First-principles data

formula; space group; system; method; remark; result
amorphous Si3N4 with surface densities of 4.3 NH2 and 4.3 NH per nm²; -; "reaction [C2H3O2]* + Ru(tmm)(CO)3 → [C2H3O2]Ru(tmm)(CO)2* + CO (Ru(tmm)(CO)3 = tricarbonyl(trimethylenemethane)ruthenium) at a full inhibitor layer of acetic acid (bound by AcOH + NH2* → C2H3O2* + NH3; 4.3 per nm²), less one molecule per cell,, 1.16 nm² cell, gas at 10 Pa"; transition-state theory on rev-vdW-DF2//r²SCAN+rVV10; "not checked against measurements; an unconfirmed saddle; its edge-sharing tetrahedra may be unusually reactive; one patch of a glass that a learned potential made; the slab has a lower form; with estimated vibrations"; log10[k(250 °C)/s⁻¹] for the adsorbed precursor state reacting -2.6
4H-SiC; P63mc; Te migration by the vacancy mechanism, path: the lowest for long-range travel within one plane, on Si's site, paired with a vacancy of Si, charge +1; r2SCAN; "a rival form or path lies close; the supercell may bias an open shell's anisotropy; not checked against measurements"; "diffusion barrier at -1.5% volume change under isotropic (hydrostatic) strain 5.892 eV; diffusion barrier at +1.5% volume change under isotropic (hydrostatic) strain 5.399 eV; migration energy at -2% biaxial strain in the (001) plane 6.296 eV; migration energy at +2% biaxial strain in the (001) plane 5.051 eV; migration energy at -1% strain under uniaxial stress along [100], most favorable orientation 5.811 eV; migration energy at +1% strain under uniaxial stress along [100], most favorable orientation 5.524 eV"
Y2Si2O7 in the amorphous state; -; reaction Si-O + H2O → Si-OH + H-O of one molecule with one Si-O bond, at one 1.64 Å bond picked as typical, with the attacked Si bonded to 4 O, and the leaving O to 1 Si and 2 Y at angles of 97° and 124° to the bond; r²SCAN on r²SCAN+rVV10 geometries; "the same calculation in r2SCAN+rVV10 missed its lab check on reaction energies; a learned potential made the glass; other bonds change too; the search is unsure in glasses with a metal"; reaction energy ΔE referenced to the isolated molecule and the bare glass, negative if favorable 0.62 eV
Pd + Sb system (two neutral atoms in free space); -; lowest electronic state found, relative to the separate atoms; scalar-relativistic ωB97M-V; not checked against measurements; potential energy of interaction with the atoms 2.4 Å apart -1.371 eV
a random fcc Au0.917In0.083 alloy; -; -; r2SCAN; -; "a-axis length 4.146 Å; mean first-neighbor Au-Au distance 2.931 Å; average gold-indium bond length 2.932 Å; mean first-neighbor In-In distance 3.094 Å"
Σ11 (113)[1-10] symmetric tilt grain boundary in rock-salt TaC; -; -; r2SCAN; not checked against measurements; W_sep 4.02 J/m2
NiAs-type BiNi; -; -; PBEsol + Boltzmann transport; the same calculation in r2SCAN missed its lab check; "electron mean free path λ along a at 295 K, from the ρλ product and the phonon-limited resistivity 9.43 nm; phonon-limited electron mean free path at 295 K along the c axis, calculated as ρλ divided by the phonon-limited resistivity 8.97 nm; current-weighted electron MFP along a at 295 K 10.3 nm; c-axis electron mean free path at 295 K (current-weighted average) 10.5 nm"
reaction Al(N(CH3)2)(iPr-amd)* → Al(iPr-amd)* + N(CH3)2* on Al/Ni-terminated NiAl(110); -; iPr-amd: N,N'-diisopropylacetamidinate; r²SCAN+rVV10//rev-vdW-DF2; this method puts whole depositions too far uphill; reaction energy with each species adsorbed separately 0.73 eV
*SiBr2N(CH3)2 → *SiBrN(CH3)2 + *Br on Mo3Si(110) (Si-terminated); -; -; harmonic transition-state theory on RPBE//rev-vdW-DF2; no saddle was found on the path; "log10 of the forward rate constant in s⁻¹ at 200 °C 13.0; log10 of the forward rate constant in s⁻¹ at 300 °C 13.1; log10 of the forward rate constant in s⁻¹ at 400 °C 13.1; 300 °C reverse rate constant per site at unit coverages, log10(k/s⁻¹) 11.3"
amorphous InGaZnO4 of low density (4.75 g/cm³); -; "In atom (bonded to 6 O; 3.80 Å from the defect) at an O vacancy holding one H (charge -1; as H on metal; the missing O was bonded to 2 Ga and 1 Zn; nearest metals Zn at 1.7 Å, Ga at 1.7 Å, Ga at 2.9 Å, Ga at 3.5 Å and In at 3.8 Å)"; HSE06 on r²SCAN geometries; "such values missed their lab check, which had only other elements; a learned potential made the glass; metals trap two of the electrons, and in HSE06 such forms are almost never as stable as charge +1"; ¹¹⁵In quadrupolar coupling constant C_Q 115 MHz
*SiH2Cl → *SiH2 + *Cl on NbSi2(10-12) (Si-terminated); -; -; r²SCAN+rVV10//rev-vdW-DF2; not checked against measurements; reaction energy with each species adsorbed separately -0.55 eV
cyclo-C(CHC)CHCHCHCH adsorption structure on Ru(10-11); -; -; rev-vdW-DF2; -; "shortest C-Ru distance (adsorbate C, surface Ru) 2.04 Å; length of the longest C-C bond within the adsorbed species 1.47 Å"